ωB97M-V//r2SCAN+rVV10 gives the reaction RuH(chd)(CO)2* + H2 → RuH(chd)(CO)(H2)* + CO on Si(100)-(2×1), with one H on each dimer atom, carrying the product of Ru(chd)(CO)3 → Ru(chd)(CO)2* + CO (1.18 nm² cell) (remark: not checked against measurements; an unconfirmed saddle; other bonds change too; the saddle may be that of another motion) a reaction barrier from the adsorbed state of 1.46 eV and an ETS relative to the separated reactants of 1.38 eV. r2SCAN+rVV10 gives the reaction [C4H6O2]H* + RuO4 → [C4H6O2]ORuO2(OH)* at a full inhibitor layer of butanoic acid (bound by nPrCOOH → C4H7O2* + ½ H2; 5.6 per nm²) on bare TiN(100) (1.78 nm² cell) (remark: not checked against measurements; an unconfirmed saddle; the adsorbed precursor is ionized, so this holds only at about one per cell) a reaction barrier from the adsorbed state of 1.38 eV. HSE06-D3(BJ)//r2SCAN+rVV10 gives the reaction N-H* + HfCl4 → N-HfCl3* + HCl on aminated m-HfO₂(001) with 3.8 bridging NH₂/nm² and 3.8 bridging OH/nm² (1.06 nm² periodic slab model) (remark: r2SCAN+rVV10 missed its lab check on barriers; the slab has a lower form) a reaction barrier from the adsorbed state of 1.47 eV and an ETS relative to the separated reactants of -1.18 eV. optB88-vdW//r2SCAN+rVV10 gives the reaction C2H5S* + H2O → C2H6S + OH* at a full inhibitor layer of diethyl sulfide (bound by Et2S → C2H5S* + C2H5*; 2.5 per nm²) on bare Ru(0001) surface (1.57 nm² periodic slab model) (remark: r2SCAN+rVV10 missed its lab check on layers' densities and losses; the reference surface relaxed to a lower form) a reaction barrier from the adsorbed state of 0.92 eV, an ETS relative to the separated reactants of 0.59 eV, a reaction energy to the adsorbed products, relative to the separated reactants of 0.51 eV, a reaction energy between isolated reactants and isolated products of 1.81 eV and a gaseous product desorption energy of 1.30 eV. optB88-vdW//r2SCAN+rVV10 gives the reaction O-H* + Ir(MeCp)(chd) → O-Ir(MeCp)(chd·H)* (Ir(MeCp)(chd) = (1,3-cyclohexadiene)(methylcyclopentadienyl)iridium) on methylated a-SiO₂ representing SiOCH, with surface densities of 2.8 nm⁻² for Si-CH₃ and 1.4 nm⁻² for OH (1.45 nm² periodic slab model) (remark: r2SCAN+rVV10 missed its lab check on barriers; one patch of a glass that a learned potential made; the slab may have a lower form) a reaction barrier from the adsorbed state of 1.26 eV and an ETS relative to the separated reactants of 0.28 eV. rev-vdW-DF2//r2SCAN+rVV10 predicts that the reaction Ru(EtCp)2 → C14H17Ru* + H* (by C-H scission; Ru(EtCp)2 = bis(ethylcyclopentadienyl)ruthenium) at a full inhibitor layer of butanethiol (bound by BuSH → C4H9S* + ½ H2; 5.9 per nm²), less one molecule per cell, on bare Cu(100) surface (1.01 nm² periodic slab model) (remark: not checked against measurements; a higher saddle may lie on the way; crowded by its periodic images; the reference layer relaxed to a lower form) has a reaction barrier from the adsorbed state of 2.58 eV. ωB97M-V//r2SCAN+rVV10 predicts that the reaction N-H* + Hf(NMe2)4 → N-Hf(NMe2)3* + HNMe2 (Hf(NMe2)4 = tetrakis(dimethylamido)hafnium) at a full inhibitor layer of pinacolborane (bound by HBpin + H* → BC6H12O2* + H2; 1.7 per nm²), less one molecule per cell, on amorphous Si₃N₄ film surface with NH₂ and NH site densities of 4.3 and 4.3 nm⁻², respectively (1.16 nm² periodic slab model) (remark: not checked against measurements; crowded by its periodic images; its edge-sharing tetrahedra may be unusually reactive; one patch of a glass that a learned potential made; the slab has a lower form) has a reaction barrier from the adsorbed state of 0.33 eV. optB88-vdW//r2SCAN+rVV10 gives the reaction C6H6N* + H2O → aniline + OH* at a full inhibitor layer of aniline (bound by aniline → C6H6N* + H*; 4.5 per nm²) on clean TiSi₂(001) with the C54 structure (1.57 nm² periodic slab model) (remark: r2SCAN+rVV10 missed its lab check on layers' densities and losses; a higher saddle may lie on the way; a lower path may exist; the saddle may be that of another motion; the slab has a lower form) a reaction barrier from the adsorbed state of 0.89 eV and an ETS relative to the separated reactants of 0.08 eV. HSE06-D3(BJ)//r2SCAN+rVV10 predicts that the reaction Ru(cymene)(chd) → C16H21Ru* + H* (by C-H scission, and then H2O leaves to the gas, taking the surface's OH with it; Ru(cymene)(chd) = (1,3-cyclohexadiene)(p-cymene)ruthenium) on (0001) surface of wurtzite CoO bearing 5.7 bridging OH groups per square nanometre, representing cobalt native oxide (1.40 nm² periodic slab model) (remark: r2SCAN+rVV10 missed its lab check on barriers; a lower path may exist) has a reaction barrier from the adsorbed state of 1.33 eV and an ETS relative to the separated reactants of 0.12 eV.